{"compound": "orthorhombic Pt2Cu", "space_group": "#62", "method": "r²SCAN", "density [g/cm³]": 17.68, "energy above competing phases [meV/atom]": 28, "cohesive energy [eV/atom]": 5.20, "states at Fermi level [per eV per atom]": 0.76}
{"compound": "Sn2Ge4Te7", "space_group": "R-3m", "method": "r2SCAN+rVV10", "density [g/cm³]": 6.31, "energy above competing phases [meV/atom]": 27, "cohesive energy [eV/atom]": 3.24, "states at Fermi level [per eV per atom]": 0.40}
{"compound": "tetragonal silica", "space_group": "#122", "experimental value": "SiO2 (amorphous): cohesive energy = 1851.5 kJ/mol, or 6.3967 eV per atom (298 K, enthalpy of atomisation from thermochemical data); SiO2 (amorphous, fused quartz): density = 2200 kg/m³ (298 K)", "method": "r²SCAN", "density [g/cm³]": 2.23, "energy above competing phases [meV/atom]": 6, "cohesive energy [eV/atom]": 6.47}
{"compound": "orthorhombic W2B3", "space_group": "#44", "method": "r²SCAN", "density [g/cm³]": 13.71, "energy above competing phases [meV/atom]": 74, "cohesive energy [eV/atom]": 7.19, "states at Fermi level [per eV per atom]": 0.25}
{"compound": "wurtzite ZnS", "space_group": "P63mc", "experimental value": "density = 4.09 g/cm³ (wurtzite 2H, X-ray density); ZnS (phase not stated): cohesive energy = 3.18 eV per atom (bulk 3D crystal)", "method": "r²SCAN", "density [g/cm³]": 4.13, "cohesive energy [eV/atom]": 3.18}
{"compound": "monoclinic Ca5Pd2", "space_group": "#15", "method": "r²SCAN", "density [g/cm³]": 3.26, "energy above competing phases [meV/atom]": -4, "cohesive energy [eV/atom]": 3.14, "states at Fermi level [per eV per atom]": 0.57}
{"compound": "wurtzite CoO", "space_group": "P63mc", "experimental value": "CoO (Fm-3m): density = 6.44 g/cm³ (single crystal, 298 K)", "method": "r2SCAN+U", "density [g/cm³]": 5.21, "energy above competing phases [meV/atom]": -72}
{"compound": "Ba3Fe10SnO20", "space_group": "C2/m", "method": "r2SCAN+U", "density [g/cm³]": 4.86, "energy above competing phases [meV/atom]": 15}
{"compound": "tetragonal CrPd5PtTe2", "space_group": "#107", "method": "r²SCAN", "density [g/cm³]": 10.45, "energy above competing phases [meV/atom]": 123, "cohesive energy [eV/atom]": 4.02, "states at Fermi level [per eV per atom]": 0.77}
{"compound": "RbClF", "space_group": "P4/mmm", "method": "r2SCAN+rVV10", "density [g/cm³]": 3.22, "energy above competing phases [meV/atom]": 71, "cohesive energy [eV/atom]": 2.98}
{"compound": "monoclinic Sc5N4", "space_group": "#12", "method": "r²SCAN", "density [g/cm³]": 4.04, "cohesive energy [eV/atom]": 6.32, "states at Fermi level [per eV per atom]": 0.223}
{"compound": "orthorhombic Ti3SiN", "space_group": "#63", "method": "r²SCAN", "density [g/cm³]": 4.74, "cohesive energy [eV/atom]": 5.99, "states at Fermi level [per eV per atom]": 0.462}
{"compound": "monoclinic GeSi2Se6", "space_group": "#15", "method": "r2SCAN+rVV10", "density [g/cm³]": 4.28, "energy above competing phases [meV/atom]": 54, "cohesive energy [eV/atom]": 3.70}
{"compound": "LiTaSiO5", "space_group": "P21/c", "method": "r²SCAN", "density [g/cm³]": 5.15, "energy above competing phases [meV/atom]": -12, "cohesive energy [eV/atom]": 6.54}
{"compound": "tetragonal Sc5GaS4", "space_group": "#87", "method": "r²SCAN", "density [g/cm³]": 3.82, "energy above competing phases [meV/atom]": 17, "cohesive energy [eV/atom]": 5.31, "states at Fermi level [per eV per atom]": 0.34}
{"compound": "orthorhombic TcIr2", "space_group": "#63", "method": "r²SCAN", "density [g/cm³]": 18.92, "energy above competing phases [meV/atom]": -19, "cohesive energy [eV/atom]": 7.09, "states at Fermi level [per eV per atom]": 0.62}
{"compound": "hexagonal ErPdTl", "space_group": "#189", "method": "r²SCAN", "density [g/cm³]": 12.31, "energy above competing phases [meV/atom]": -3, "states at Fermi level [per eV per atom]": 0.72}
{"compound": "trigonal YZr2N3", "space_group": "#164", "method": "LDA", "density [g/cm³]": 7.08, "energy above competing phases [meV/atom]": 4, "states at Fermi level [per eV per atom]": 0.26}
{"compound": "monoclinic Y3Zr4N8", "space_group": "#12", "method": "r²SCAN", "density [g/cm³]": 5.98, "energy above competing phases [meV/atom]": 133, "cohesive energy [eV/atom]": 6.69, "states at Fermi level [per eV per atom]": 0.11}
{"compound": "monoclinic Ni7AsP2", "space_group": "#9", "method": "r²SCAN", "density [g/cm³]": 7.98, "energy above competing phases [meV/atom]": 135, "cohesive energy [eV/atom]": 4.49, "states at Fermi level [per eV per atom]": 0.60}
{"compound": "double perovskite La2MnTiO6", "method": "r2SCAN+U", "density [g/cm³]": 6.19, "energy above competing phases [meV/atom]": -24}
{"compound": "Au2Al", "space_group": "Pnnm", "method": "r²SCAN", "density [g/cm³]": 14.19, "energy above competing phases [meV/atom]": 9, "cohesive energy [eV/atom]": 3.79, "states at Fermi level [per eV per atom]": 0.24}
{"compound": "trigonal Tc2Fe7", "space_group": "#164", "method": "r²SCAN", "density [g/cm³]": 8.87, "energy above competing phases [meV/atom]": 89, "cohesive energy [eV/atom]": 4.93, "states at Fermi level [per eV per atom]": 0.56}
{"compound": "tetragonal K3BiCl6", "space_group": "#84", "method": "r2SCAN+rVV10", "density [g/cm³]": 3.09, "energy above competing phases [meV/atom]": 24, "cohesive energy [eV/atom]": 3.22}
{"compound": "BaCu2Ge", "space_group": "P63/mmc", "method": "r²SCAN", "density [g/cm³]": 6.34, "energy above competing phases [meV/atom]": 79, "cohesive energy [eV/atom]": 3.71, "states at Fermi level [per eV per atom]": 0.38}
{"compound": "tetragonal LaAl4", "space_group": "#139", "experimental value": "density = 4.08 g/cm³ (tetragonal, X-ray density)", "method": "r²SCAN", "density [g/cm³]": 3.87, "energy above competing phases [meV/atom]": 3, "cohesive energy [eV/atom]": 4.05, "states at Fermi level [per eV per atom]": 0.50}
{"compound": "BaCu4S4", "space_group": "I4/m", "method": "r²SCAN", "density [g/cm³]": 5.09, "energy above competing phases [meV/atom]": 14, "cohesive energy [eV/atom]": 4.03, "states at Fermi level [per eV per atom]": 0.53}
{"compound": "Sc3As2Se", "space_group": "Immm", "method": "r²SCAN", "density [g/cm³]": 4.92, "energy above competing phases [meV/atom]": -3, "cohesive energy [eV/atom]": 5.12, "states at Fermi level [per eV per atom]": 0.30}
{"compound": "rhombohedral V3Mn3Si2", "space_group": "#155", "method": "r²SCAN", "density [g/cm³]": 6.45, "energy above competing phases [meV/atom]": 33, "cohesive energy [eV/atom]": 4.52, "states at Fermi level [per eV per atom]": 0.65}
{"compound": "orthorhombic ZrPd6Au5", "space_group": "#65", "method": "r²SCAN", "density [g/cm³]": 14.51, "energy above competing phases [meV/atom]": -21, "cohesive energy [eV/atom]": 4.33, "states at Fermi level [per eV per atom]": 0.34}
{"compound": "orthorhombic Pd3Se", "space_group": "#63", "method": "r2SCAN+rVV10", "density [g/cm³]": 10.16, "energy above competing phases [meV/atom]": 24, "cohesive energy [eV/atom]": 4.20, "states at Fermi level [per eV per atom]": 0.26}
{"compound": "hexagonal LaNiAs", "space_group": "#194", "method": "r²SCAN", "density [g/cm³]": 7.34, "cohesive energy [eV/atom]": 5.00, "states at Fermi level [per eV per atom]": 0.309}